{"formula": "two-dimensional PbSe monolayer with the SnS-type lattice", "case": "relaxed from a polar start", "xc": "DFT-r2SCAN", "remark": "not checked against measurements; it has no polar well", "lattice constant along the armchair axis [Å]": 4.384, "lattice constant along the zigzag axis [Å]": 4.384, "thickness between its outer atomic planes [Å]": 2.82, "polar displacement of the metals along the armchair axis [Å]": -0.003}
{"formula": "monolayer PbSnTe2 in the SnS structure, Sn and Te on top, Pb and Te at the bottom", "case": "relaxed from a polar start", "xc": "DFT-r2SCAN", "remark": "not checked against measurements", "lattice constant along the armchair axis [Å]": 4.664, "lattice constant along the zigzag axis [Å]": 4.574, "thickness between its outer atomic planes [Å]": 3.12, "polar displacement of the metals along the armchair axis [Å]": 0.197, "in-plane 2D polarization [pC/m]": 175, "electrostatic potential step (vacuum above minus below) [V]": -0.356}